Q: What does DD-RSH-CAM give for RhTeBr [P3m1]?
A: The calculated band gap is 1.4 eV.